Simulation summary

## orthorhombic Fe4Co2NiPd (space group Pmma, no. 51)
MS2 results
remark: doubtful: it includes the strain energy of another functional's geometry
Fe2CoNi–Fe2CoPd mixing energy (Pmma endmembers as reference): 49.63 meV per atom

## orthorhombic Fe8Co4NiPd3 (space group Pmm2, no. 25)
DFT-PBEsol results
remark: doubtful: the cell and its end members may not have kept one structure
Fe2CoNi–Fe2CoPd mixing energy (Pmma endmembers as reference): 37.96 meV per atom